First-principles data

formula, symmetry, system, method, remark, result
trigonal KCu3SSe, P3m1, -, HSE, -, calculated smallest direct gap 2.713 eV; hole mass (harmonic mean over directions) 0.699 m_e; shear modulus (Hill average) 8.41 GPa; Young's modulus (Hill average) 21.22 GPa; elastic constant C11 31.30 GPa; elastic constant C12 11.64 GPa
BeZnGe2Bi4, I-4, -, MS2, doubtful: it includes the strain energy of another functional's geometry, formation energy 0.2 eV/atom
monoclinic Sc5Nb2O12, C2/m, fixed La5Nb2O12 cell, GGA-PBEsol, "doubtful: a missing or small moment may come from starting with too little spin, or none", density of states within about 0.4 eV of the Fermi level 0.122 states/eV per atom
BeLiVO4, I-4, +1.5% biaxial strain in the (100) plane, r²SCAN, -, static dielectric constant 8
orthorhombic ordered K0.5Na2.5H2F, Cmmm, -, r²SCAN, -, formation energy -1.1 eV/atom
orthorhombic CuGa2AsSeS, C2221, -, HSE, -, calculated band gap 1.1 eV
Y2CuAu, Fm-3m, -, PBEsol+U, -, lowest optical phonon at the zone centre (negative if imaginary) 60.90 cm⁻¹
orthorhombic WRh, Pmma, -, r²SCAN, -, volume 15 Å³/atom